r2SCAN run on β-Ga2O3, vacancy–S complex (VGa–SO), with the Ga site 4-coordinated by O (⟨d⟩ = 1.84 Å) and the O site 3-coordinated by Ga (⟨d⟩ = 1.87 Å), net spin moment 0 μ_B at q = +1, 1 μ_B at q = 0 (remark: one charge is never the lowest (negative U); the same atoms are lower as another defect; it has rearranged away from the named sites; such values missed their lab check) finished: relaxation energy (charge +1, from the geometry of charge 0) = 2.24 eV, Huang Rhys factor (charge +1, from the geometry of charge 0) = 33, effective phonon energy (charge +1, along the +1/0 configuration coordinate) = 66 meV, effective phonon energy (charge 0, along the +1/0 configuration coordinate) = 39 meV
r2SCAN with HSE06 band edges run on Ge-I, substitutional K impurity (KGe) (remark: an unsure finite-size correction; a charge may not be stable; not converged with the cell's size; unreliable, as a larger cell changes the relaxation energy greatly; this method missed its lab check on levels) finished: relaxation energy (hole capture at charge -2) = 0.18 eV
HSE06 run on wurtzite GaN (P63mc), Be on Ga's site next to Mg on Ga's site, net spin 0 μB at charge 0 and 1 μB at charge -1 (remark: one charge is never the lowest (negative U); the spin is unsure; from an extrapolated curve; such values missed their lab check) finished: relaxation energy (charge 0, from the geometry of charge -1) = 0.77 eV, relaxation energy (charge -1, from the geometry of charge 0) = 3.43 eV
HSE06 run on hexagonal GeO2, Al at the Ge position (AlGe), spin state with total moment 2 μB for defect charge +1 and 1 μB for defect charge 0, metastable form of the defect at charge +1 (remark: from an extrapolated curve; such values missed their lab check) finished: relaxation energy (charge +1, from the geometry of charge 0) = 0.83 eV, Huang Rhys factor (charge +1, from the geometry of charge 0) = 23
DD-r2SCAN run on C (Fd-3m), H–S complex (H_i–S_C), M_tot = 0 μ_B at q = +1, M_tot = 1 μ_B at q = 0 (remark: such values missed their lab check) finished: relaxation energy (charge +1, from the geometry of charge 0) = 0.55 eV, Huang Rhys factor (charge +1, from the geometry of charge 0) = 7.9, effective phonon energy (charge +1, along the +1/0 configuration coordinate) = 70 meV, relaxation energy (charge 0, from the geometry of charge +1) = 0.42 eV, Huang Rhys factor (charge 0, from the geometry of charge +1) = 6.6, effective phonon energy (charge 0, along the +1/0 configuration coordinate) = 64 meV
r2SCAN run on 4H-CSi, C–Sc complex (C_i–Sc_Si), at the k site of Si, total magnetic moment 0 μ_B for q = +3 and 1 μ_B for q = +2 (remark: the same atoms are lower as another defect; one charge is never the lowest (negative U); an unsure charge correction; one charge would lose its carrier to a band; such values missed their lab check) finished: relaxation energy (charge +3, from the geometry of charge +2) = 0.43 eV, Huang Rhys factor (charge +3, from the geometry of charge +2) = 5.8, effective phonon energy (charge +3, along the +3/+2 configuration coordinate) = 67 meV, relaxation energy (charge +2, from the geometry of charge +3) = 0.45 eV, Huang Rhys factor (charge +2, from the geometry of charge +3) = 6.1, effective phonon energy (charge +2, along the +3/+2 configuration coordinate) = 68 meV
HSE06 run on 2H-MoS2 (P63/mmc), Re on Mo's site, net spin 0 μB at charge +1 and 1 μB at charge 0 (remark: such values missed their lab check) finished: relaxation energy (charge +1, from the geometry of charge 0) = 0.27 eV, Huang Rhys factor (charge +1, from the geometry of charge 0) = 14, effective phonon energy (charge +1, along the +1/0 configuration coordinate) = 20 meV, relaxation energy (charge 0, from the geometry of charge +1) = 0.14 eV, Huang Rhys factor (charge 0, from the geometry of charge +1) = 7.9, effective phonon energy (charge 0, along the +1/0 configuration coordinate) = 18 meV
DD-r2SCAN run on anatase O2Ti, Mn at the Ti position (MnTi), M_tot = 2 μ_B at q = +1, M_tot = 3 μ_B at q = 0 (remark: the same atoms are lower as another defect; the spin is unsure; may be a broken-symmetry spin state; from an extrapolated curve; such values missed their lab check) finished: relaxation energy (charge +1, from the geometry of charge 0) = 1.21 eV, Huang Rhys factor (charge +1, from the geometry of charge 0) = 28
HSE06 run on monoclinic HfO2, H–Sn complex (H_i–Sn_Hf), spin state with total moment 0 μB for defect charge -1 and 1 μB for defect charge -2, metastable form of the defect at charge -2 (remark: one charge is never the lowest (negative U); the pair isn't bound at some charges; from an extrapolated curve; such values missed their lab check) finished: relaxation energy (charge -2, from the geometry of charge -1) = 1.06 eV, Huang Rhys factor (charge -2, from the geometry of charge -1) = 23
DD-r2SCAN run on HfZrO4 (Pc), interstitial O, net spin 0 μB at charge 0 and 1 μB at charge -1 (remark: a lower electronic state was found; one charge is never the lowest (negative U); from an extrapolated curve; such values missed their lab check) finished: relaxation energy (charge -1, from the geometry of charge 0) = 4.10 eV, Huang Rhys factor (charge -1, from the geometry of charge 0) = 93
DD-r2SCAN run on wurtzite AlN (P63mc), Ge on Al's site next to a vacancy of N, net spin 1 μB at charge +1 and 0 μB at charge 0 (remark: such values missed their lab check) finished: relaxation energy (charge +1, from the geometry of charge 0) = 0.84 eV, Huang Rhys factor (charge +1, from the geometry of charge 0) = 17, effective phonon energy (charge +1, along the +1/0 configuration coordinate) = 42 meV, relaxation energy (charge 0, from the geometry of charge +1) = 0.86 eV, Huang Rhys factor (charge 0, from the geometry of charge +1) = 16, effective phonon energy (charge 0, along the +1/0 configuration coordinate) = 45 meV
HISS run on diamond cubic Si (Fd-3m), Si–Ge complex (Si_i–Ge_Si), spin state with total moment 1 μB for defect charge +1 and 0 μB for defect charge 0, metastable form of the defect at charge 0 (remark: one charge is never the lowest (negative U); it has rearranged away from the named sites; such values missed their lab check) finished: relaxation energy (charge +1, from the geometry of charge 0) = 0.40 eV, relaxation energy (charge 0, from the geometry of charge +1) = 0.24 eV
HSE06 run on bixbyite O3Y2, Ge at the Y position (GeY), Y site in a shell of 6 O, mean radius 2.28 Å, charge states +1 and 0 with net moments of 0 μB and 1 μB respectively (remark: one charge is never the lowest (negative U); from an extrapolated curve; such values missed their lab check) finished: relaxation energy (charge 0, from the geometry of charge +1) = 1.76 eV
DD-r2SCAN run on β-Si3N4 (P63/m), Al on Si's site next to a vacancy of N, on the N site with 3 Si neighbours at a mean 1.74 Å, net spin 1 μB at charge -1 and 0 μB at charge -2 (remark: the pair isn't bound at some charges; such values missed their lab check) finished: relaxation energy (charge -1, from the geometry of charge -2) = 0.94 eV, Huang Rhys factor (charge -1, from the geometry of charge -2) = 16, effective phonon energy (charge -1, along the -1/-2 configuration coordinate) = 49 meV, relaxation energy (charge -2, from the geometry of charge -1) = 0.96 eV, Huang Rhys factor (charge -2, from the geometry of charge -1) = 16, effective phonon energy (charge -2, along the -1/-2 configuration coordinate) = 54 meV
r2SCAN run on cubic AsB, Ge at the B position (GeB), M_tot = 0 μ_B at q = +1, M_tot = 1 μ_B at q = 0 (remark: one charge would lose its carrier to a band; such values missed their lab check) finished: relaxation energy (charge +1, from the geometry of charge 0) = 0.02 eV, Huang Rhys factor (charge +1, from the geometry of charge 0) = 0.50, effective phonon energy (charge +1, along the +1/0 configuration coordinate) = 36 meV, relaxation energy (charge 0, from the geometry of charge +1) = 0.02 eV, Huang Rhys factor (charge 0, from the geometry of charge +1) = 0.48, effective phonon energy (charge 0, along the +1/0 configuration coordinate) = 33 meV
HSE06 run on GaInO4Zn (P2/m), F–Al complex (F_i–Al_Ga), no cation disorder, net spin moment per supercell 2 μB in charge state +1 and 1 μB in charge state 0 (remark: the same atoms are lower as another defect; from an extrapolated curve; such values missed their lab check) finished: relaxation energy (charge +1, from the geometry of charge 0) = 1.18 eV, Huang Rhys factor (charge +1, from the geometry of charge 0) = 43
DD-r2SCAN run on hexagonal La2O3 (P-3m1), Co at the La position (CoLa), spin state with total moment 3 μB for defect charge -1 and 2 μB for defect charge -2, metastable form of the defect at charge -1 (remark: it has rearranged away from the named sites; such values missed their lab check) finished: relaxation energy (charge -1, from the geometry of charge -2) = 1.81 eV